ordered Hf0.5Ti0.5Ge2 in Amm2, orthorhombic by DFT (r2SCAN) -> D(EF) with spin-orbit interaction 0.27 per eV per atom
Sn2Ti5Sb in Pbam, orthorhombic by DFT (r2SCAN) -> D(EF) with spin-orbit interaction 0.62 per eV per atom
Y5IrS4 in I4/mmm by DFT (r2SCAN) -> D(EF) with spin-orbit interaction 0.46 per eV per atom, cohesive energy with SOC 5.80 eV/atom
Pt2NdGe2 in P4/nmm, tetragonal by DFT (r2SCAN) -> D(EF) with spin-orbit interaction 0.49 per eV per atom